Calculated properties

formula & symmetry & case & functional & result \\
\hline
Sr$_7$Ca$_3$ & C2/m, no. 12 & - & DFT-r2SCAN & cell length a 21.44 Å; unit-cell edge length b 5.899 Å; c lattice constant 8.437 Å; interaxial angle β in the conventional cell 101.1 degrees \\
Ti$_7$VSi$_8$ & Pmmm, no. 47 & substitutional Mn impurity at the Ti site (site 5 of 5), sublattice concentration 1/14 & DFT-r2SCAN & cell length a 4.118 Å; unit-cell edge length b 7.222 Å; c lattice constant 7.564 Å; avg. dopant–NN distance (12 neighbors) 2.690 Å; relative change in volume per atom -0.725 % \\
antifluorite dimagnesium germanide & - & substitutional Br impurity at the Ge site, sublattice concentration 1/16 & DFT-r2SCAN & cell length a 6.400 Å; avg. dopant–NN distance (8 neighbors) 3.026 Å; relative change in volume per atom 1.585 % \\
Zr$_2$VN$_3$ & Immm, no. 71 & - & DFT-PBEsol & cell length a 3.128 Å; unit-cell edge length b 4.465 Å; c lattice constant 9.337 Å; ρ 7.014 g/cm3; mean nearest-neighbour distance 2.175 Å; shortest interatomic contact 2.159 Å \\
Mg$_3$Y$_3$Ir$_2$Zn & P31m, no. 157 & - & DFT-r2SCAN & cell length a 7.402 Å; c lattice constant 3.981 Å \\
Fe6Co2PtNi & P4mm & Mn substituting for Fe (next to 4 Fe and 4 Ni), 8.33% Mn & DFT-PBEsol & cell length a 2.744 Å; c lattice constant 15.33 Å; avg. dopant–NN distance (8 neighbors) 2.427 Å; relative change in volume per atom 0.097 % \\
Ti$_2$PdS$_6$ & P$\bar{1}$, no. 2 & - & HSE06+D3 & cell length a 3.230 Å; unit-cell edge length b 5.959 Å; c lattice constant 9.650 Å; ρ 3.784 g/cm3; mean nearest-neighbour distance 2.280 Å; mean interlayer spacing ⟨d⟩ 5.595 Å \\
Mo$_4$AlGeC$_2$ & P$\bar{6}$m2, no. 187 & - & DFT-r2SCAN & cell length a 3.074 Å; c lattice constant 13.00 Å \\
TiAu4 & C2/m & Co substituting for Au, 1 in 24 & DFT-r2SCAN & cell length a 9.179 Å; unit-cell edge length b 3.938 Å; c lattice constant 6.523 Å; avg. dopant–NN distance (12 neighbors) 2.815 Å; relative change in volume per atom -1.344 % \\
Bi5S7 & C2/m & - & DFT-r2SCAN & cell length a 13.24 Å; unit-cell edge length b 4.145 Å; c lattice constant 12.02 Å \\
Rb$_2$LiLuCl$_6$ & Fm$\bar{3}$m, no. 225 & substitutional S impurity at the Cl site, sublattice concentration 1/24 & DFT-r2SCAN & cell length a 10.26 Å; avg. dopant–NN distance (2 neighbors) 2.564 Å; relative change in volume per atom 0.286 % \\
β-magnesium molybdate & C2/m, no. 12 & - & DFT-HSE06 & cell length a 10.30 Å; unit-cell edge length b 9.309 Å; c lattice constant 7.026 Å; interaxial angle β in the conventional cell 106.7 degrees \\
Ca2Ru2O7 & I41/amd & As substituting for Ru, 1 in 8 & DFT-r2SCAN & cell length a 7.166 Å; c lattice constant 10.13 Å; avg. dopant–NN distance (6 neighbors) 1.858 Å; relative change in volume per atom -0.864 % \\
Zr$_3$Ti$_4$NiSi$_8$ & Pm, no. 6 & - & DFT-r2SCAN & cell length a 5.129 Å; unit-cell edge length b 3.712 Å; c lattice constant 13.05 Å \\
Li$_2$ZnSnS$_4$ & Pc, no. 7 & substitutional Pb impurity at the Li site (site 1 of 2), sublattice concentration 1/8 & DFT-r2SCAN & cell length a 6.430 Å; unit-cell edge length b 6.824 Å; c lattice constant 10.37 Å; avg. dopant–NN distance (4 neighbors) 2.823 Å; relative change in volume per atom 4.761 % \\
LiAgC$_2$ & P$\bar{6}$m2, no. 187 & - & DFT-r2SCAN & cell length a 3.773 Å; c lattice constant 5.316 Å; ρ 3.517 g/cm3; mean nearest-neighbour distance 1.695 Å; shortest interatomic contact 1.239 Å \\